DFT results

compound; space group; system; functional; remark; axial ¹⁸¹Ta hyperfine coupling b (A∥ = a + 2b) [MHz]
ferroelectric orthorhombic hafnium oxide; -; complex of hafnium-site lanthanum and hafnium-site tantalum, charge -3, spin 1/2, about C1 symmetry, nucleus: Ta with 6 O at 2.00 to 2.39 Å and 1 Hf at 2.93 Å, part of the defect and with the most spin; DFT-HSE06; "transition-metal guests' couplings missed their lab check; the electron may be partly the host's own; the orbital term is left out, and may be large; the isotropic part lacks core polarization; in a test radical the isotropic part was over 25% off the all-electron value"; 44.5
zinc-blende GaAs; F-43m; Ta on Ga's site, charge 0, spin 1, about Td symmetry, nucleus: Ta with 4 As at 2.52 Å, part of the defect and with the most spin; r2SCAN on HSE06 geometries; "transition-metal guests' couplings missed their lab check; the orbital term is left out, and may be large; the isotropic part lacks core polarization; in a test radical the isotropic part was over 25% off the all-electron value"; 0.00